Q: What does r2SCAN give for K₂SrBr₃Cl [P4̄, No. 81]?
A: The heat of formation is -2.2 eV per atom.

Q: What does PBE give for fcc NbH₂?
A: The total magnetic moment per atom is 0.0 Bohr magnetons per atom.

Q: What does r2SCAN give for Gd₂(CN₂)₃ [C2/m, No. 12]?
A: The total magnetic moment per atom is 0.0 Bohr magnetons per atom.

Q: What does r2SCAN give for CdSc₂S₄ thiospinel?
A: The volume per atom is 22 Å³ per atom.

Task: estimate the r2SCAN result for the Pt₂NiGa(111) surface [P4/mmm, No. 123] (without spin polarization).
Answer: γ_surf 1.6 J/m2

Q: What does r²SCAN, against HSE06's band edges give for an interstitial hydrogen atom in NaTaO₂ [P6₃/mmc, No. 194]?
A: The depth of the donor charge transition level from the CBM is 0.94 eV, the acceptor level of interstitial hydrogen above the valence-band maximum is 1.42 eV and the trap depth of the deepest defect level, relative to the nearest band edge is 0.94 eV.

Task: estimate the HSE06 result for Rb₂CdSiO₄ [C222₁, No. 20].
Answer: theoretical band gap 4.3 eV

Task: estimate the PBE result for KNi2P2 [I4/mmm].
Answer: volume per atom 19 Å³ per atom

Q: What does the study of a defect (r²SCAN+rVV10, against HSE06's band edges, with one trapped carrier's self-interaction removed) give for As on Se's site in RbLaSe2 [R-3m]?
A: The defect formation energy E_f (EF at midgap, most favorable chemical potentials) is 0.99 eV, the energy of the luminescence band maximum is 1.08 eV and the classical capture barrier is 0.64 eV.

Q: What does PBE give for the Th₃CN₂(011̄1) surface [P3̄m1, No. 164]?
A: The γ_surf is 1.2 J/m2.

Q: What does PBE give for the Cu Σ5(210) GB with both C and Zr?
A: The work of separation is 2.64 J/m2, the solute segregation energy is -1.55 eV per solute and the excess volume per GB area ΔV/A is 1.07 Å.

Task: estimate the r²SCAN+rVV10 result for the CsNbO₃(211) surface [I4/mmm, No. 139] (remark: perhaps lowered by a distortion).
Answer: γ_surf 0.4 J/m2